Compound & System & Theory & Remark & Result \\
\hline
SiCl$_{3}$N(CH$_{3}$)$_{2}$ on the mixed cobalt/silicon-terminated CoSi (100) surface & - & rev-vdW-DF2 & this method missed its lab check on binding energies; an adsorbed state has a lower form, perhaps behind a barrier & adsorption free energy in the harmonic approximation at 200 °C and 10 Pa 0.36 eV; adsorption free energy in the harmonic approximation at 300 °C and 10 Pa 0.64 eV; adsorption free energy in the harmonic approximation at 400 °C and 10 Pa 0.91 eV \\
polar orthorhombic (Pca21) Hf0.5Zr0.5O2 with Ca on 3.12% of the cation sites and compensating vacancies on 1.56% of the O sites & (001) film at -1% biaxial strain, one quasi-random Zr16Hf15CaO63 cell, single domain, axis 1 the long one and 3 along the polarization as counted from fluorite & DFT-PBEsol & not checked against measurements & piezoelectric modulus e$_{33}$ -1.00 C/m²; piezoelectric modulus e$_{31}$ -0.81 C/m²; piezoelectric modulus e$_{32}$ -1.54 C/m²; piezoelectric modulus e$_{15}$ -0.08 C/m²; piezoelectric modulus e$_{24}$ 0.75 C/m² \\